First-principles data

Compound; Symmetry; System; Functional; Result
Al5AgTi4; P4/mmm, tetragonal; +0.8% uniaxial deformation along [001]; LDA+SOC; DOS within ~0.2 eV of EF 0.767 states/eV per atom
Nb2Ca4O9; P6_3/m, hexagonal; -; HSE06 hybrid DFT; formation energy per atom -3.10 eV per atom